Calculated properties

compound, space group, method, Pugh's ductility index (B/G), v_l [km s⁻¹], transverse speed of sound [km s⁻¹], average elastic wave velocity v_m [km s⁻¹], Debye temperature (Θ_D) [K], minimum lattice thermal conductivity [W/(m K)]
monoclinic CsSnCl₃, "P2₁/c, #14", r2SCAN+rVV10, 2.31, 2.34, 1.23, 1.37, 127, 0.26